Simulation summary

r2SCAN+U run on sodium cobalt oxide Na3Co2O5 (space group No. 2) finished: D_calc = 4.50 g/cm³
r2SCAN+U run on Ni2B6O11 (space group No. 5) finished: magnetization M = 0.00 μ_B/atom
DD-r2SCANH with spin-orbit coupling run on lithium copper sulfide Li4Cu2S3 (space group No. 63) finished: computed band-gap energy = 3.50 eV
r2SCAN+U+V (U and V by linear response) run on potassium chromium selenide K2CrSe2 (space group No. 71), element: Cr finished: r2SCAN+U+V band gap = 2.29 eV
r2SCAN run on manganese scandium vanadium oxide MnSc2VO6 (space group No. 146) finished: D_calc = 4.40 g/cm³, ΔE vs. competing phases = 42 meV per atom, cohesive energy = 6.39 eV atom⁻¹
r2SCAN+rVV10 run on TlInGeTe4 (space group No. 82) finished: bulk modulus = 17 GPa
r2SCAN+rVV10 run on CsGeF3 (space group R3m) finished: magnetization M = 0.00 μ_B/atom
r2SCAN run on Ca2Ni3Ge2Si2 (space group No. 63) finished: mean atomic volume = 16.6 Å³/atom
r2SCAN+rVV10 run on Co2OCl2 (space group No. 164) finished: largest atomic magnetic moment = 2.53 Bohr magnetons, saturation magnetization = 0.00 T
r2SCAN+rVV10 run on KLuPo2 (space group P63/mmc) finished: ΔE_f = -1.27 eV atom⁻¹
r2SCAN+rVV10 run on lanthanum nickel technetium oxide La2NiTcO6 (space group No. 194) finished: D_calc = 6.93 g/cm³, ΔE vs. competing phases = 364 meV per atom, cohesive energy = 6.03 eV atom⁻¹
PBE run on CaCo4 intermetallic (space group No. 139) finished: magnetization M = 1.24 μ_B/atom